DFT results

Task: estimate the HSE06+BSE result for TaCsF₆ [R-3m] (keeping the RbTaF₆ lattice).
Answer: binding energy of the lowest direct exciton 4.063 eV, energy of the lowest bright exciton 4.965 eV, reflectance at 589 nm 4.733 % and refractive index at 589 nm 1.556

Task: estimate the HSE06 result for Zn₂Cd₅Se₇ [R3m].
Answer: theoretical smallest direct gap 1.574 eV

Task: estimate the r2SCAN result for In₃GaP₂Bi₂ [Amm2] (keeping the In₃GaP₂Sb₂ lattice).
Answer: density of states within about 0.2 eV of the Fermi level 0.041 states/eV per atom

Task: estimate the EAM (force field) result for Au₃AgPd₂₀ [I4/mmm] (under uniaxial strain of +1.6% in the [110] direction).
Answer: energy relative to the unstrained cell 0.864 meV/atom and uniaxial stress, positive in tension 1.155 GPa

Q: What does PBEsol give for Pb₃Mg₂S₃Se₂ [Imm2] (ε_biax = -1% in the (001) plane)?
A: The electron effective mass is 0.26 m_e.

Task: estimate the OFR2 result for ZrTl6 [Fm-3m] (on the lattice of ZrIn6).
Answer: theoretical band gap 0.0 eV

Q: What does PBEsol give for MnVBaP₂ [I-4m2] (ε_biax = -0.75% in the (001) plane) (remark: doubtful)?
A: The strain normal to the (001) plane is 0.733 %.

Task: estimate the r2SCAN result for La3Cu2Ga2 [C2/m].
Answer: formation energy -0.4 eV/atom

Q: What does RPA@r²SCAN give for Hf2WPt [P4/mmm]?
A: The formation energy is -0.5 eV/atom.

Q: What does PBEsol give for MgGa2SnN4 [Pmm2]?
A: The bulk modulus is 151 GPa.

Q: What does HSE06+BSE give for Mo₂ZrO₈ [C2/m] (under uniaxial strain of +1.6% in the [001] direction)?
A: The binding energy of the lowest direct exciton is 0.891 eV, the energy of the lowest bright exciton is 3.628 eV and the refractive index at 589 nm with excitons is 2.242.

Q: What does HSEsol give for C8H9NSe [P-1] (remark: doubtful)?
A: The hole mass (harmonic mean over directions) is 1.511 m_e.